* (100) silicon with a 2×1 dimer reconstruction and every dimer atom singly H-terminated, etch step F2(g) → F (on a further Si and a further Si) + F (on the site's neighbour Si), with the surface's Si-Si parted (the first reaction of F2 near the Si-Si back bond of (*Si)2(*SiH)SiH; biaxially strained by -2%), lateral cell size: 1.14 nm²: r²SCAN+rVV10 change in outward dipole moment per cell from the initial surface to the adsorbed products -0.02 e Å